First-principles data

GeH3Cl in Cmc2_1, #36, at 2 GPa by r2SCAN+D3(BJ)-ATM (remark: doubtful) => hole conductivity effective mass (directional harmonic mean) 1.111 m0
SnInZnN3 in Cc, #9 by r2SCAN meta-GGA => hole conductivity effective mass (directional harmonic mean) 0.173 m0
C18H12P4 in P-1, #2, at 3 GPa by rev-vdW-DF2 => hole conductivity effective mass (directional harmonic mean) 0.562 m0
FeLa2LiO6 in R-3, #148, (11-20) biaxial strain, ε = -1% by r2SCAN meta-GGA (remark: not the ground state; doubtful) => hole conductivity effective mass (directional harmonic mean) 1.374 m0
InGa3B4Se8 in P3m1 by r2SCAN+D3(BJ) => hole conductivity effective mass (directional harmonic mean) 0.440 m0
SnHf2SSe5 in P3m1, #156, (0001) biaxial strain, ε = -1% by r2SCAN+rVV10 => hole conductivity effective mass (directional harmonic mean) 0.286 m0
C10H10O2S2 in C2/c, -1.5% biaxial strain in the (010) plane by HSE06+D3 (remark: doubtful) => hole conductivity effective mass (directional harmonic mean) 4.110 m0
C4H4O2 in P21 by PBEsol+D3(BJ) (remark: doubtful) => hole conductivity effective mass (directional harmonic mean) 2.973 m0